Crystal; Symmetry; System; Functional; Largest local d moment surviving at long times in the paramagnet [μ_B]; Largest instantaneous d-shell magnetic moment [μ_B]
RhNiAl2; P4/mmm, no. 123; Fe_Al center (site 1 of 2), 1/12 substitution; PBEsol+DMFT; 2.608; 2.783
TaPd5Al; P4/mmm, no. 123; Nb_Ta center, 1/4 substitution; PBEsol+DMFT; 0.390; 1.769
ScFe4Ga; F-43m, no. 216; -; PBEsol+DMFT; 1.440; 2.203
Co2Pt2Ni3; R-3m; (11-20) surface, 5.2 Å film; PBEsol+DMFT; 1.740; 1.937